Simulation summary

| compound | symmetry | case | functional | remark | result |
|---|---|---|---|---|---|
| Rb2Ag2ZrSe2Te2 | C2 | neutral Rb vacancy, 36-atom cell, from the pure elements | PET-OMat-S (machine-learned potential) | - | defect formation enthalpy ΔHf 2.3 eV |
| rhombohedral Ag4Cu3Al(11-20) surface | R3m, #160 | 5.6 Å thick layer | SG4 | doubtful: the k-mesh, or the interpolation on it, may be too coarse | density of states N(E) averaged over approximately EF ± 0.2 eV 0.311 states/eV per atom |